DFT results

- HCl attack on a Hf(OH)₂F-OHf(OH)₃ cluster representing HfO₂ with Hf–O bond rupture in aqueous medium, 3 further explicit waters, etchant at 1 mol/L, its parts already together, a path on which the metal first binds the new group: ωB97M-V/SMD//B3LYP-D4 (remark: this method missed its lab check; includes the metal's uptake of water; the metal may hold too few waters; forms with a further bridge, which can be much lower, were left out) Gibbs free energy of the reactant complex relative to the separated reactants at 25 °C -126.1 kJ/mol, Gibbs free energy of the first transition state (Hf-Cl bond formation) relative to the separated reactants at 25 °C -112.7 kJ/mol, Gibbs energy with respect to the infinitely separated reactants of the intermediate with the bond intact and a new group other than water coordinated to the metal at 25 °C -157.4 kJ/mol, ΔG‡(TS2) with respect to the separated reactants for Hf–O bond scission at 25 °C -100.1 kJ/mol, ΔGPC relative to isolated reactants (T = 25 °C) -106.1 kJ/mol
- CoSi (P213), free-standing 0.66 nm thick (100) film, 12 atomic layers, both faces Co/Si-terminated and cut 0.87 Å above the next Co/Si layer, with 5.2 O atoms/nm² adsorbed in an ordered layer on the top face, 300 K, current along the more conductive in-plane <100> axis: PBEsol on rescaled r2SCAN geometries (remark: not checked against measurements) width-normalised Sharvin conductance GSh/W 2.75 G₀/nm, ballistic conductance per unit area 0.324 ×10¹⁵ S/m², area-normalized ballistic conductance relative to bulk 4.28, (σ/τ)/(σ/τ)_bulk at equal constant τ 3.17, relative contribution of the majority spin channel to the total ballistic conductance 60 %
- asymmetric 50.1° grain boundary (2 -3 0)/(-2 8 -7) (Σ39) in CsCl-type IrAl: r2SCAN + Landauer transport (remark: this method missed its lab check on pure metals' clean boundaries; may not be converged) resistance–area product (RA) 8.74 fΩ m², electron reflection coefficient R (mean), (2 3̄ 0) side incidence 73.1 %, electron reflection coefficient R (mean), (2̄ 8 7̄) side incidence 73.2 %, area-normalised Landauer conductance, G/A 0.08372 ×10¹⁵ S/m²
- gas-phase dissociation Mo(NtBu)(NMe2)⁺ → Mo(NMe2)⁺ + NtBu: ωB97M-V//ωB97X-D3(BJ) (remark: not checked against measurements; a ground state's spin is unsure) E_diss at 0 K 4.44 eV
- the reaction CHCHCCCHO* → CCCHO* + C2H2* on Mo(321): RPBE//rev-vdW-DF2 forward barrier Ea,fwd, referenced to the adsorbed reactant 0.50 eV
- NbB₂ (P6/mmm), copper diffusion via vacancies, on Nb's site, paired with a vacancy of Nb: PBEsol on r2SCAN geometries (remark: not checked against measurements) solute–vacancy binding energy (positive = attractive) 0.07 eV
- Sr(OH)(H₂O)₇⁺ (aq), square antiprismatic, singlet: ωB97M-V/SMD//B3LYP-D4 with 12 explicit outer waters mean sum of IAO partial charges on the outer water molecules 0.18 e
- wurtzite ZnO, carbon substitutional on oxygen, charge -1, spin 1/2, about C1 symmetry, nucleus: O with 4 Zn at 1.95 to 2.03 Å, 3.24 Å from the atom with the most spin, mean of 2 alike: r2SCAN on HSE06 geometries ¹⁷O quadrupolar coupling constant CQ 0.36 MHz, Voronoi spin population of the atom 0.024 electrons